reaction Ti(N(CH3)2)3(Cp)* → Ti(cyclo[CCHCHCHCH])(N(CH3)2)3* + H* on Si-terminated C54-TiSi2(111) precovered with 8.8 Cl per nm², 1.82 nm² cell by RPBE//rev-vdW-DF2 (remark: the surface itself rearranges; the layer rearranges into a lower form than its reference; an adsorbed state may be short-lived; counts from the reactant's rearranged layer; the top may be too high, as its layer is in a higher form than the reactant's; may include a further rebuilding of the surface; the reactant is unbound in this method, so this means little) => reaction barrier measured from the adsorbed reactant 3.47 eV
reaction Ru(dmbd)(CO)3* → Ru(dmbd)(CO)2* + CO* on Al-terminated RuAl(100) precovered with 22.3 Ru per nm², 1.61 nm² cell, dmbd: 2,3-dimethylbutadiene by r2SCAN+rVV10//rev-vdW-DF2 (remark: the same calculation in rev-vdW-DF2 missed its lab check on clean surfaces' barriers; may include the slab's own magnetism; an adsorbed state may be short-lived; it may split as it lands; the search may have missed a lower arrangement of the layer) => reaction barrier measured from the adsorbed reactant 0.13 eV
decomposition of surface-bound CH3NCH to surface-bound CH3N and CH on aluminum-terminated NiAl(100) by optB88-vdW//rev-vdW-DF2 (remark: the same calculation in rev-vdW-DF2 missed its lab check) => reaction barrier measured from the adsorbed reactant 1.12 eV
cleavage of Zr(CH3)* into Zr(CH2)* + H* on a D0₂₃ ZrAl3(110) slab terminated by Al by RPBE//rev-vdW-DF2 (remark: the barrier may be too low, as DFT didn't follow the whole path) => reaction barrier measured from the adsorbed reactant 1.12 eV
reaction chd* → cyclo[CH2CHCHCHCHCH]* + H* on Ru(0001) precovered with 1.3 dmbd per nm², 1.59 nm² cell, chd: 1,3-cyclohexadiene, dmbd: 2,3-dimethylbutadiene by optB88-vdW//rev-vdW-DF2 (remark: the same calculation in rev-vdW-DF2 missed its lab check on clean surfaces' barriers) => reaction barrier measured from the adsorbed reactant 0.17 eV
decomposition of surface-bound SiH2Cl2 to surface-bound SiHCl2 and H on Si-terminated MnP-type RhSi(011) (b < a < c) bearing a Cl precoverage of 8.8 per nm², 1.58 nm² cell by r2SCAN+rVV10//rev-vdW-DF2 (remark: the same calculation in rev-vdW-DF2 missed its lab check on clean surfaces' barriers) => reaction barrier measured from the adsorbed reactant 0.90 eV, Ea,app (from the gas-phase reactant) 0.55 eV
reaction Sc(Me-amd)Cp2* → Sc(CH3NC(CH3)NCH2)Cp2* + H* on Al/Sc-terminated Al3Sc(111) precovered with 15.3 Al per nm², 2.03 nm² cell, Me-amd: N,N'-dimethylacetamidinate by RPBE//rev-vdW-DF2 (remark: the surface itself rearranges; the layer rearranges into a higher form than its reference, and a lower one may exist; only an estimate, as no saddle converged; the reactant is unbound in this method, so this means little) => reaction barrier measured from the adsorbed reactant 1.48 eV
bond cleavage in WOCl4* forming WOCl3* + Cl* on Si-terminated tetragonal WSi2(112) after preadsorption of 6.4 Cl atoms nm⁻², 1.24 nm² cell by rev-vdW-DF2 (remark: this method missed its lab check on clean surfaces' barriers; the surface itself rearranges; the layer has a lower arrangement that the search missed; may include a further rebuilding of the surface; only an estimate, as no saddle converged) => reaction barrier measured from the adsorbed reactant 0.70 eV
the reaction HCHO* → HCO* + H* on Rh(111) precovered with 6.0 Cl per nm², 1.01 nm² cell by optB88-vdW//rev-vdW-DF2 (remark: the same calculation in rev-vdW-DF2 missed its lab check on clean surfaces' barriers) => reaction barrier measured from the adsorbed reactant 0.30 eV, reverse barrier referenced to the products adsorbed separately 0.67 eV, ΔETS relative to the clean surface (gas-phase reference for both) 0.48 eV
reaction AlH3(N(CH3)3)* → AlH3* + N(CH3)3* on Al-terminated Al3Ta(110) precovered with 17.9 Ta per nm², 1.4 nm² cell by optB88-vdW//rev-vdW-DF2 (remark: the same calculation in rev-vdW-DF2 missed its lab check on clean surfaces' barriers; a bond is so stretched that an adsorbate may be little more than its pieces; an adsorbed state may be short-lived; it may split as it lands; further bonds break past the saddle) => reaction barrier measured from the adsorbed reactant 0.91 eV
the reaction IrF6* → IrF5* + F* on Al/Ir-terminated IrAl(110) precovered with 3.9 C2H5 per nm², 1.02 nm² cell by RPBE//rev-vdW-DF2 => reaction barrier measured from the adsorbed reactant 0.03 eV, Ea,app (from the gas-phase reactant) -2.49 eV
reaction MoH2Cp2* → MoH2(Cp)* + (Cp)* on Mo(321) precovered with 6.6 CO per nm², 1.67 nm² cell by RPBE//rev-vdW-DF2 (remark: an adsorbate's ring lies on the surface, and has nearly left its metal; the barrier may be too high, as the path starts above the reactants' lowest state) => reaction barrier measured from the adsorbed reactant 0.74 eV
surface reaction CH3NC(CH3)O_ads → CH3CNCH3_ads + O_ads on single-crystal Cu(111) by RPBE//rev-vdW-DF2 => reaction barrier measured from the adsorbed reactant 2.15 eV
the reaction CH3C(CH3)N* → CH3C(CH2)N* + H* on Al/Cu-terminated θ-CuAl2(101) by RPBE//rev-vdW-DF2 => reaction barrier measured from the adsorbed reactant 1.21 eV
dissociation of adsorbed SiH3N(CH3)2 into SiH2N(CH3)2* and H* on Si-terminated NiSi2(111) bearing 3.5 N(CH3)2 per nm², 1.15 nm² cell by RPBE//rev-vdW-DF2 (remark: the reactant is unbound in this method, so this means little) => reaction barrier measured from the adsorbed reactant 1.33 eV
the reaction Al(CH3CH(CH2)CH3)(Cp)* → Al(Cp)* + CH3CH(CH2)CH3* on Al/Cu-terminated η2-CuAl(001) (axes b < c < a) by rev-vdW-DF2 (remark: this method missed its lab check) => reaction barrier measured from the adsorbed reactant 0.39 eV